Computed values

The reaction MoO2Cl2 → MoOCl2* + O* at a full inhibitor layer of aniline (bound by aniline → C6H6N* + ½ H2; 3.0 per nm²) on bare rhodium(111) (0.99 nm² cell) was studied in r2SCAN+rVV10 (remark: an unconfirmed saddle; r2SCAN+rVV10's magnetism here may be an artefact), where its qB(reacting Rh, TS) from Bader charge analysis equals 0.10 e, its qB(reacting Mo, TS) from Bader charge analysis equals 2.37 e and its qB(reacting O, TS) from Bader charge analysis equals -1.02 e.